Ca3AsPO8 (No. 160), uniaxial [11-20] strain of +2% by HSE06@PBE → calculated smallest direct gap 6.363 eV
CdAlTlTe4 (No. 82), using the CdAlInTe4 cell parameters by r2SCAN → calculated smallest direct gap 0.893 eV
YSiGeNbS8 (No. 119), ε_biax = -3% in the (001) plane, all other strains zero by HSE06@PBE → calculated smallest direct gap 2.022 eV
CdBi2Se4, 2D sheet by PBEsol → calculated smallest direct gap 1.200 eV
Sc2In3AlN6 (No. 8), -1.2% (001) biaxial strain by LDA → calculated smallest direct gap 1.373 eV
SnSi3O8 (C2), -3.6% biaxial strain in the (001) plane by PBE → calculated smallest direct gap 3.553 eV
Mg2Zn3S5 (R3m), +3% biaxial strain in the (0001) plane by PBEsol → calculated smallest direct gap 2.048 eV
GeSe, 2D sheet by HSEsol → calculated smallest direct gap 1.215 eV